First-principles data

We ran r²SCAN on monoclinic RuReO4 [C2/m] and found that its magnetic moment is 0.0 μB/atom. When orthorhombic Na2SnO2 [P2_12_12_1] is calculated with r²SCAN, the magnetic moment is 0.0 μB/atom. We ran GGA-PBE on monoclinic Gd2CuMnO6 [P2_1/c] and found that its volume is 11 Å^3/atom. We ran r²SCAN on tetragonal MoAl [P4/nmm] and found that its volume is 15 Å^3/atom. We ran r²SCAN on orthorhombic Cs2HfSe3 [Cmcm] and found that its calculated bandgap energy is 2.0 eV. When Li3Au [Fm-3m] is calculated with GGA-PBE, the magnetic moment is 0.0 μB/atom. When LiBaBi [P-62m] is calculated with r²SCAN, the formation energy from the elements is -1.0 eV per atom. When tetragonal Zr4GeTe2 [I4/mcm] is calculated with GGA-PBE, the volume is 23 Å^3/atom.